Cs2SrGe2Se2S2 in C2/m / DFT-PBEsol (remark: doubtful) / average electronic part of the relative permittivity: 7.043 / mean long-wavelength refractive index: 2.654
ScAsO3 in R3m / HLE16 / average electronic part of the relative permittivity: 3.632 / mean long-wavelength refractive index: 1.906 / birefringence (n_e − n_o): -0.177